Simulation summary

* CaVF6 (calcium vanadium fluoride) (P-1): r²SCAN+U (remark: without LO-TO splitting) highest phonon wavenumber at q = 0 (without LO–TO splitting) 638 1/cm
* HgCdS2 (mercury cadmium sulfide) (Pna2_1), conduction electrons: r²SCAN + SOC (remark: The undoped crystal's own electrons and holes change the coefficient by 10 μV/K or more up to 10¹⁸ per cm³ at 900 K, and the second set's often at heavier doping and lower temperature too. Those values hang on the gap, and on giving electrons and holes the same relaxation time. r2SCAN usually makes a gap too narrow. HSE06 gives these bands a gap of 1.33 eV) (PF/τ)_max (300 K) 1.2 ×10¹⁰ W/(m K² s), (PF/τ)_max (600 K) 3.2 ×10¹⁰ W/(m K² s), (PF/τ)_max (900 K) 6.0 ×10¹⁰ W/(m K² s)